{"formula": "hydroxylated β-Ga2O3(010), with 5.8 terminal OH and 5.8 bridging OH per nm²", "case": "surface Ga atom (bonded to 3 O, and to 2 F of the adsorbate; 1.5 Å below the adsorbate-free surface's top heavy atom) beside reacted MoF6 (split into F5MoO (with O from the slab, on Ga) and F (on Ga)), coverage 0.73 per nm²", "xc": "r²SCAN on r²SCAN+rVV10 geometries", "remark": "other products may be lower", "Bader charge of Ga (ground state) [e]": 2.00, "Bader charge of Ga (with the core hole, counting its charge) [e]": 2.42}
{"formula": "bare, unpassivated (110) GaAs", "case": "surface Ga atom (bonded to 3 As, and to Cl of the adsorbate; 0.6 Å below the adsorbate-free surface's top heavy atom) beside intact adsorbed Cl2, surface coverage 0.74 nm⁻²", "xc": "r²SCAN on r²SCAN+rVV10 geometries", "remark": "at best metastable, as a reacted form is lower", "Bader charge of Ga (ground state) [e]": 0.78, "Bader charge of Ga (with the core hole, counting its charge) [e]": 0.72}